Computed values

* gaseous WCl5(NMe3), name: pentachloro(trimethylamine)tungsten: ωB97X-D3(BJ) center-to-ligand d$_{min}$(W–Cl) 2.260 angstrom, longest centre–ligand distance r$_{max}$(W–Cl) 2.320 angstrom, interatomic distance d(W-N) 2.390 angstrom, smallest Cl–W–Cl bond angle 88 deg, largest Cl–W–Cl bond angle 178 deg, min ∠Cl-W-N 84 deg
* SiO$_2$/4H-SiC(11-20) interface, Si atom (bonded to 2 O at 1.63 to 1.77 Å and 2 C at 1.86 to 1.88 Å; 3.2 Å from the defect's centre; 0.7 Å into the 4H-SiC from the interface) at a Si vacancy (charge +1; spin moment 1 μB; 0.7 Å into the 4H-SiC from the interface) in a stack: PBEsol ΔSCF on HSE06 geometries (remark: atoms' shifts narrowly missed their lab check; one small model of the interface; includes a wider rearrangement of the stack; atoms move off their sites; the frozen core made Si's shifts 12% too large in test molecules) Si 2p initial-state shift referenced to the same atom without the defect 1.41 eV, final-state term of ΔE$_B$(Si 2p) relative to the same atom in the defect-free model 0.10 eV
* amorphous In-Ga-Zn oxide (In:Ga:Zn = 1:3:6), Zn atom (bonded to 5 O at 2.04 to 2.25 Å), defect-free, quenched sample 6: HSE06 on r2SCAN geometries (remark: such values missed their lab check; a learned potential made the glass) ⁶⁷Zn quadrupole coupling constant (C_Q) 28.4 MHz
* otherwise clean GaAs(001)-c(4×4)β, reaction C(CH3)3* → H* + CH2C(CH3)2(g) (β-hydride elimination; the group's β H atom goes to a surface As atom that is two bonds from its site) at the two atoms of one dimer (As-C(CH3)3 and bare As), the dimer is the middle one of its block, 1.28 nm² cell: RPBE//r2SCAN+rVV10 (remark: not checked against measurements; a higher saddle may lie on the way; other bonds change too; the saddle covers only part of the step) reverse barrier from the adsorbed products 0.45 eV
* bare Si(001) slab with the (2×1) reconstruction, band of the Si-H stretch of SiH2 bonded to Cl and Ge (2 modes per cell) at the reacting site after the step SiH3Cl(g) → SiH2Cl* + H* (at the two atoms of one dimer (bare Si and bare Ge)), 2.4 nm² surface cell: r2SCAN+rVV10 (remark: the product may have lower forms) intensity-weighted ⟨ν̃_harm⟩ 2227 cm-1, ν$_{anh}$ (Morse estimate) 2148 cm-1, harmonic wavenumber with deuterium substituted for hydrogen 1606 cm-1
* the aqueous cleavage of the Si-O bond of Si(OSiH3)(OH)2-OSiH3 (a cluster model of SiO2) by H3PO4, 1 further explicit water, etchant at 1 mol/L, a second alternative to the lowest path found, associative path: ωB97M-V/SMD//B3LYP-D4 (remark: this method missed its lab check; a structure keeps a stray imaginary mode) ΔG‡(25 °C, largest rise from reactants or any earlier minimum) 85.3 kJ/mol
* amorphous In-Ga-O with In:Ga = 1:1, Ga atom (bonded to 4 O at 1.85 to 1.89 Å) (the higher in coupling of 2 such), quenched structure 5, no defects: HSE06 on r2SCAN geometries (remark: such values missed their lab check; a learned potential made the glass) ⁷¹Ga C_Q 23.5 MHz
* reaction Ti(CH3)* → Ti* + CH3* on Si/Ti-terminated C54-TiSi2(131) (axes a < b < c): optB88-vdW//rev-vdW-DF2 (remark: this method puts whole depositions too far uphill) reaction energy with each species adsorbed separately 0.44 eV
* reaction 1.362 W(s) + CH3OH(g) → 0.02128 W17O47(s) + WC(s) + 2 H2(g): optB88-vdW//rev-vdW-DF2 (remark: not checked against measurements) electronic energy change of the reaction, ΔE -1.41 eV, Gibbs free energy of reaction at 200 °C and 1 bar partial pressure of each gas -2.11 eV, Gibbs free energy of reaction at 300 °C and 1 bar partial pressure of each gas -2.16 eV, Gibbs free energy of reaction at 400 °C and 1 bar partial pressure of each gas -2.23 eV
* a-Y$_2$Si$_2$O$_7$, one Ne atom, most favorable site in one cell, center to nearest glass atom 2.5 Å before insertion, shortest contact after insertion 2.59 Å for Ne–O: rev-vdW-DF2 on r2SCAN+rVV10 geometries (remark: not checked against measurements; a learned potential made the glass) dissolution energy (referenced to the free gas, negative if favorable) 0.15 eV
* zinc-blende GaP (F-43m), Sn on P's site, charge 0, spin 1/2, about C1 symmetry, nucleus: P with 4 Ga at 2.35 to 2.37 Å, 3.84 Å from the atom with the most spin: hybrid DFT (HSE06) (remark: the isotropic part lacks core polarization) weakest principal phosphorus-31 hyperfine coupling 17.8 MHz, median-magnitude eigenvalue of A(³¹P) 18.8 MHz, ³¹P principal hyperfine coupling constant (largest in magnitude) 66.6 MHz
* polar orthorhombic (Pca21) Hf0.5Zr0.5O2 with Ba on 3.12% of the cation sites and compensating vacancies on 1.56% of the O sites, (111) film at 0% biaxial strain, one quasi-random Zr16Hf15BaO63 cell, uniform polarization reversal with oxygen crossing the cation planes, through Pbcm: HSE06 on r2SCAN+rVV10 geometries calculated energy gap (at the transition state) 5.1 eV
* C (Fd-3m), Li on C's site, charge -1, spin 1, about Cs symmetry, nucleus: Li with 6 C at 1.68 to 2.45 Å, part of the defect, 1.81 Å from the atom with the most spin: hybrid DFT (HSE06) A(⁷Li) principal value (smallest in magnitude) 0.99 MHz, intermediate-magnitude principal value of the ⁷Li hyperfine tensor 1.40 MHz, A(⁷Li) principal value (largest in magnitude) -8.35 MHz
* a-In–Ga–Zn–O with cation ratio In:Ga:Zn = 2:1:1, In atom (bonded to 6 O; 3.62 Å from the defect) at an O vacancy (charge 0; the missing O was bonded to 1 In and 2 Ga; nearest metals In at 1.6 Å, Ga at 1.7 Å, Ga at 2.2 Å, Zn at 3.4 Å and Zn at 3.5 Å): HSE06 on r2SCAN geometries (remark: such values missed their lab check, which had only other elements; a learned potential made the glass) C_Q(¹¹⁵In) -130 MHz
* surface reaction HCOOH(ad) → COOH(ad) + H(ad) on ethylbenzene-modified Ru(10-15) (1.8 molecules nm⁻²), 1.69 nm² cell, PhEt: ethylbenzene: rev-vdW-DF2 (remark: this method missed its lab check on clean surfaces' barriers; the clean surface was searched harder than the layer; the saddle is mainly another motion than the bond's breaking; the clean surface's cell may differ in width; the clean surface's value is doubtful) change in apparent activation energy relative to the clean surface, both measured from the gas phase 0.01 eV
* amorphous In-Ga-Zn oxide (In:Ga:Zn = 1:1:4), Zn atom (bonded to 4 O; 2.95 Å from the defect) at interstitial H (charge -1; as H on metal; nearest metals Zn at 1.6 Å, Zn at 1.8 Å, Zn at 2.7 Å, Zn at 3.0 Å and Ga at 3.1 Å): LAK on r2SCAN geometries (remark: such values missed their lab check; a learned potential made the glass; usually not the lowest form at this charge) ⁶⁷Zn quadrupole coupling constant (C_Q) -14.2 MHz
* inward hopping of H at the Si termination of Mo$_3$Si(110), H adlayer of 10.3 atoms nm⁻² (7 per cell), least tightly bound atom moving from its most stable site on the surface into the most stable site in the top 2.15 Å, others staying on the surface, no tunneling: r2SCAN+rVV10 + harmonic transition-state theory on rescaled rev-vdW-DF2 geometries and vibrations (remark: not checked against measurements; a lower route may have been missed) decadic logarithm of the 200 °C rate coefficient in s⁻¹ 1.2, decadic logarithm of the 300 °C rate coefficient in s⁻¹ 3.2, decadic logarithm of the 400 °C rate coefficient in s⁻¹ 4.7
* (110) facet of CuI, reaction Cu* + I* + CH4(g) → Cu vacancy + Cu(CH3)(g) + HI(g) at a top Cu atom (originally bonded to 3 I), 1.52 nm² supercell: rev-vdW-DF2//r2SCAN+rVV10 (remark: r2SCAN+rVV10 missed its lab check on which materials etch; includes a rearrangement of the surface; the vacancy's form may be peculiar to r2SCAN+rVV10) energy of the overall reaction per atom removed 4.81 eV
* a-In–Ga–Zn–O with cation ratio In:Ga:Zn = 10:1:1, In atom (bonded to 6 O; 3.89 Å from the defect) at interstitial H (charge -1; as a hydroxyl; nearest metals Ga at 2.5 Å, In at 2.7 Å, In at 2.9 Å, In at 2.9 Å and In at 2.9 Å): LAK on r2SCAN geometries (remark: such values missed their lab check, which had only other elements; a learned potential made the glass; metals trap two of the electrons, and in HSE06 such forms are almost never as stable as charge +1) C_Q(¹¹⁵In) -152 MHz
* Rh (rhodium metal) (No. 225), substitutional Sb dopant (Sb$_\text{Rh}$): DFT (r2SCAN) (remark: not checked against measurements) solution energy of Sb relative to bulk Sb -0.57 eV
* (0001) face of beta-Si$_3$N$_4$ carrying 6.0 NH$_2$ sites and 6.0 NH sites per nm², band of the antisymmetric Si-N stretch of NH bonded to two Si (one mode per cell) at the reacting site after the step N-H* + Hf(NMe2)4 → N-Hf(NMe2)3* + HNMe2, 1.5 nm² surface cell: DFT (PBEsol) (remark: such values missed their lab check in r2SCAN+rVV10; the product may have lower forms) harmonic frequency 902 cm-1
* densified glassy SiO$_2$, reaction Si-O + NH3 → Si-NH2 + H-O of one molecule with one Si-O bond, molecular precursor state at one 122° Si–O–Si bridge selected for a low transition state, bond to be broken 1.64 Å, 4 O on the attacked Si, 2 Si on the leaving O: r2SCAN+rVV10 (remark: the glass is a bond-switching model) QTAIM charge of the attacked Si center 3.26 e, net Bader charge on the departing O -1.62 e, net Bader charge on the reacting molecule's N -1.33 e, net Bader charge on the transferring H 0.45 e
* a-In–Ga–Zn–O with cation ratio In:Ga:Zn = 1:2:1, Ga atom (bonded to 4 O at 1.82 to 1.92 Å) (the higher in coupling of 2 such), quenched structure 6, no defects: DFT (r2SCAN) (remark: such values missed their lab check; a learned potential made the glass) ⁷¹Ga C_Q 24.6 MHz, η (EFG) 0.84
* clean 4H-SiC (11-20), surface Si atom (bonded to 3 C, and to N of the adsorbate; level with the adsorbate-free surface's top heavy atom; one of 3 alike) beside intact adsorbed Hf(NMe2)4, surface coverage 0.93 nm⁻²: r2SCAN+rVV10 (remark: partly dissociated, with a bond stretched by over 18%) shortest Si–C bond length 1.81 angstrom, d$_{max}$(Si–C) 1.91 angstrom, Si–N bond length to the adsorbate 1.91 angstrom
* a-In–Ga–Zn–O with cation ratio In:Ga:Zn = 2:1:2, O atom (bonded to 1 In, 1 Ga and 2 Zn; 3.06 Å from the defect) at interstitial H (charge -1; as H on metal; nearest metals Zn at 1.7 Å, Ga at 2.0 Å, Zn at 2.0 Å, Ga at 3.1 Å and Zn at 3.2 Å): DFT (r2SCAN) (remark: not checked against measurements; a learned potential made the glass; usually not the lowest form at this charge; without the cell's charged background, about 0.2 eV higher per unit of positive charge; with the core hole its sign may differ) initial-state oxygen 1s core-electron binding energy minus its mean value in the film without defects 0.28 eV, initial-state O 1s core-level binding energy shift relative to the same atom in the defect-free structure -0.15 eV
* Al$_3$Hf (No. 139), suspended 0.79 nm diameter [110]-oriented nanowire, D0₂₂ structure, 16 atoms per repeat, Al$_{12}$Hf$_4$, 300 K, current along the wire axis: DFT (r2SCAN) (remark: not checked against measurements; magnetic here, unlike the bulk, perhaps spuriously; another spin state competes; very sensitive to the Fermi level) conductance in the ballistic limit 1.66 G₀, ballistic electrical conductance divided by cross-section area 0.263 ×10¹⁵ S/m², ballistic conductance per unit area normalised by its bulk value 0.565, conductivity ratio σ/σ$_{bulk}$ assuming equal, constant relaxation times 0.288, majority-spin fraction of the ballistic conductance 34 %
* gaseous B(NH2)(NHtBu), name: amido(tert-butylamido)boron: ωB97M-V//ωB97X-D3(BJ) (remark: not checked against measurements) adiabatic ionization energy 5.11 eV
* InGaZnO$_4$ (amorphous, low density, 5.24 g/cm³), O atom (neighbours Zn at 1.99 Å (which has 4 O), Zn at 2.09 Å (4 O), In at 2.16 Å (5 O), In at 2.26 Å (5 O)), no defects, quench #1, broadening = 1 eV, energy calibrated to expt. ZnO peak: r2SCAN with a full core hole (remark: such values missed their lab check; a learned potential made the glass) X-ray absorption onset E$_{onset}$ at the O K edge (0.25 Mb criterion) 531.71 eV, center of gravity of the O K-edge absorption from 528 to 548 eV 538.47 eV, 1st peak energy in O K-XANES (of 4 peaks) 534.7 eV, O K-edge XAS peak position (peak 2 of 4) 539.4 eV, hν at O K-edge XAS peak 3 of 4 542.8 eV, location of the 4th of 4 maxima in the O K-edge absorption cross-section 546.7 eV
* w-aluminum nitride, Zr substituting for Al paired with a H interstitial defect (Zr$_\text{Al}$–H$_\text{i}$), charge +1, spin 1/2, about Cs symmetry, nucleus: Zr with 5 N at 2.04 to 2.90 Å and 1 H at 2.09 Å, part of the defect, 2.09 Å from the atom with the most spin: hybrid DFT (HSE06) (remark: this charge is never the stable one; the isotropic part is numerically unsure by about 3 MHz; the isotropic part lacks core polarization) smallest-magnitude principal value of the ⁹¹Zr hyperfine tensor -11.5 MHz, ⁹¹Zr principal hyperfine coupling constant of intermediate magnitude 28.2 MHz, ⁹¹Zr hyperfine interaction tensor eigenvalue of greatest magnitude 28.8 MHz
* second activated complex formed when an aqueous HF$_2$⁻ ion cleaves the scandium–oxygen bond of the Sc$_2$O$_3$ model compound ScCl$_2$(H$_2$O)-OSc(OH)$_2$(H$_2$O), 3 further explicit waters, etchant at 1 mol/L, a path on which the metal first binds the new group; at this point: Sc-F forms: B3LYP-D4/C-PCM Sc–O(leaving group) distance 2.070 angstrom, imaginary frequency magnitude 73 cm-1, length of the forming Sc–F bond 3.541 angstrom, ∠(forming bond, bond to LG) 74 deg
* reaction Hf(N(CH3)2)Cp(NH)* + H* → HfCp(NH)* + HN(CH3)2* on Hf/N-terminated HfN(100): RPBE//rev-vdW-DF2 (remark: this method puts whole depositions too far uphill) reaction energy with each species adsorbed separately 1.11 eV
* Ti substituting for Al at the coincidence interface of Al3Sc(111) with Ti-terminated TiN(111), solute on an Al site 1.1 Å from the interface, one per 0.87 nm², 1:4 cell match, 0° rotation, TiN strain -3.4% and -3.4%: DFT (r2SCAN) (remark: not checked against measurements; an idealized interface, with no sites tried inside the TiN) segregation energy relative to a substitutional site in bulk Al$_3$Sc (negative = favorable segregation) 0.25 eV